{"compound": "amorphous In-Ga-Zn oxide (In:Ga:Zn = 2:1:3)", "system": "Zn atom (bonded to 4 O at 1.90 to 2.10 Å), defect-free, quenched sample 3", "method": "HSE06 on r²SCAN geometries", "remark": "such values missed their lab check; a learned potential made the glass", "nuclear quadrupole coupling constant C_Q of ⁶⁷Zn [MHz]": 30.9}
{"compound": "a-In–Ga–Zn–O with cation ratio In:Ga:Zn = 1:3:2", "system": "Zn atom (bonded to 4 O; to 5 O without the defect; 1.95 Å from the defect) at an O vacancy (charge 0; the missing O was bonded to 2 Ga and 1 Zn; nearest metals Ga at 1.5 Å, Ga at 1.5 Å, Zn at 2.0 Å, Ga at 2.9 Å and Zn at 3.5 Å)", "method": "LAK on r²SCAN geometries", "remark": "such values missed their lab check; a learned potential made the glass", "nuclear quadrupole coupling constant C_Q of ⁶⁷Zn [MHz]": 35.8}